DFT results

## ordered Sb0.5As1.5Ga (P3m1, trigonal)
DFT (LDA) results
cell volume per atom: 25.4 Å^3/atom

## SnGeSi2O8 (Cmm2)
rigid-ion Morse (force field) results
softest optical mode frequency at q = 0 (negative if unstable): -47.65 cm^-1

## Y3Ni13B2 (P6/mmm, hexagonal)
TPSS results
cell volume per atom: 12.5 Å^3/atom

## CdSnI4, two-dimensional structure
DFT-PBEsol results
computed band gap: 1.87 eV